DFT results

1. LiLuOF2 (Pca21): r²SCAN V/N 11.7 Å3/atom